With HSE06, we obtain for Al2CdPd9 [P-3m1, No. 164] a calculated VBM–CBM gap of 0.00 eV.
With vdW-DF2, we obtain for Cd3SeTe3Zn [R3m, No. 160] a calculated VBM–CBM gap of 0.00 eV.